DFT results

1. VZr₃Hf₂N₆ (C2), -1.5% uniaxial strain along [010]: DFT (r2SCAN) lattice constant a 5.537 Å, lattice constant b 9.450 Å, lattice constant c 5.510 Å, density 9.326 g/cm³, mean distance to the nearest neighbour 2.224 Å, shortest distance from Hf to its first shell of neighbours 2.202 Å
2. ZnHgSSe (R3m): HSE06@PBE calculated band gap 1.05 eV
3. TiSnSr₂O₆ (P4/mmm): hybrid DFT (HSE06) calculated band gap 3.38 eV
4. CrW₄ (R3̄m), -2% biaxial strain in the (11-20) plane: DFT (PBE) lattice constant a 4.381 Å, lattice constant c 13.27 Å, density 17.47 g/cm³, mean distance to the nearest neighbour 2.640 Å, shortest distance from Cr to its first shell of neighbours 2.638 Å, longest distance from Cr to its first shell of neighbours 2.721 Å
5. NaBr (Fm-3m), on the lattice of NaCl: PBEsol+SOC hole mass (harmonic mean over directions) 0.767 m_e
6. ZrHf₂S₄Se₂, isolated sheet, +3.2% uniaxial strain along a shortest lattice vector, other dimensions held: HSE06@PBE calculated smallest direct gap 2.276 eV
7. Ca2SnZrO6 (Fm-3m): DFT (PBE) volume 13.8 Å³ per atom
8. In3Ga4AlAs8 (Pm): PET-OMat-S (machine-learned potential) (remark: without LO-TO splitting) top optical phonon 330 cm⁻¹
9. CoMn₂O₃ (Immm), -2.4% biaxial strain in the (001) plane: DFT (PBEsol) lattice constant a 2.965 Å, lattice constant b 4.186 Å, lattice constant c 9.196 Å, density 6.307 g/cm³, mean distance to the nearest neighbour 2.094 Å, shortest distance from Mn to its first shell of neighbours 2.095 Å
10. ice VIII (H2O) (I41/amd), +1% biaxial strain in the (001) plane: HSE06@PBE calculated band gap 7.22 eV [lab value: unstrained H2O (ice, P63/mmc): optical gap = 7.4 eV (ultraviolet absorption edge)]
11. Cu (Fm3̄m): DFT (PBEsol) density of states within about 0.2 eV of the Fermi level 0.297 states/eV per atom, mean Fermi velocity 10.95 10⁵ m/s, shear modulus (Hill average) 59.98 GPa, Young's modulus (Hill average) 161.0 GPa, elastic constant C11 210.6 GPa, elastic constant C12 149.7 GPa [lab value: shear modulus = 45 GPa (291 K), Young's modulus = 120 GPa (fcc), C11 = 168.4 GPa (single crystal, 300 K, adiabatic), C12 = 121 GPa (single crystal, 300 K)]
12. Ag₂SiF₆ (Fm3̄m): DFT (PBEsol) mean electron mass 0.47 electron masses